DFT results

| crystal | case | theory | remark | E(Ti interstitial or interstitialcy) − E(most stable Ti state there) [eV] |
|---|---|---|---|---|
| Ti diffusion along the coincidence interface of Ru(0001) with O-terminated α-quartz SiO2(0001) | matched at 13:4 surface cells, rotated by 13.9°, SiO2 strained by -0.9% and -0.9% | r2SCAN | this method missed its lab check; an idealized interface; may depend on the cell's width; metastable, as the host can rebuild around the defect | 0.00 |